crystal; space group; system; theory; remark; ¹⁴N isotropic hyperfine coupling constant [MHz]; nitrogen-14 anisotropic hyperfine parameter (A∥ − a)/2 [MHz]; quadrupolar coupling constant C_Q for nitrogen-14 [MHz]; Voronoi spin population of the atom [electrons]
beta-silicon nitride; P6_3/m; O–C defect pair (O_i–C_Si), charge -1, spin 1/2, about C1 symmetry, nucleus: N with 3 Si at 1.74 Å, 2.77 Å from the atom with the most spin; PBEsol on HSE06 geometries; this charge is never the stable one; 3.05; 3.61; -1.82; 0.066